Formula  Symmetry  Case  Theory  Remark  Calculated band gap [eV]  experiment
MoPt2Co  Cmcm  -  PBEsol  -  0.0  -
CrW4Nb2Ta  No. 166  -  HSE12s  -  0.0  -
MoO3  Cmcm  +1% uniaxial strain along [100]  HSE06  -  1.1  unstrained MoO3 (Pnma): optical gap = 3.05 eV (approximate)
In4NP2Sb  No. 25  -  HSE06  -  0.0  -
Au4KRbCs6P4  No. 8  -  LDA  -  0.7  -
La3NbO7  Cmcm  -  PBEsol  -  2.9  La3NbO7 (phase not stated): band gap = 3.9 eV (powder)
Ac2MgO4  No. 139  -  HSE06  -  3.9  -
Cs2MoOBr5  I4mm  -  r2SCAN  -  1.4  -
Zr4S2Se5Te  No. 156  -0.5% equibiaxial strain in (0001)  r2SCAN+D3(BJ)  -  0.0  -
Hf5Al2N3  R-3m  -  HSE06  -  0.0  -
LiLaSe2  R-3m  -  WC  -  1.6  -
AlCsSe2  No. 15  -  HSE06  -  3.8  -
Ga3Ba7O2  No. 65  -  HSE06  -  0.0  -
C3H8ClNO4  P21/c  at 4 GPa  PBE0  -  9.3  -
NOFCl2  No. 14  -  HSE06+D3(BJ)  -  3.3  -
Nb6Mg3O11  No. 164  +1.5% equibiaxial strain in (10-10)  GW (G₀W₀@r2SCAN)  -  1.1  -
Cs2NaLi2Br5  P1  +1.5% uniaxial strain along [100]  GW (G₀W₀@r2SCAN)  doubtful: the cell's symmetry or starting geometry may have kept it from a lower structure  6.7  -
Hf3AlN2  Immm  -  PBEsol  -  0.0  -
aluminum tetraoxycarbide  No. 36  under uniaxial strain of +0.5% in the [100] direction  HSE06  -  5.2  -
TaHf2Te6  No. 12  -  optB88-vdW  -  0.0  -
TiMoReS6  P3m1  on the lattice of TiMoReSe6  HISS  -  0.0  -
HgZn2S2Te  No. 119  at a pressure of 6 GPa  LMBJ  -  1.7  -
Ca6AlGaO2  Fm-3m  -  LAK  -  0.0  -
InAlGa4Sc2O12  No. 5  under uniaxial strain of +1% in the [100] direction  HSE06  -  4.5  -